Computed values

r2SCAN+U predicts that Sr4TaVO8 (space group #65) has a convex hull distance ΔE_hull of 0.0 meV/atom, a ρ of 5.98 g/cm3 and an E_form (SOC) of -3.202 eV per atom.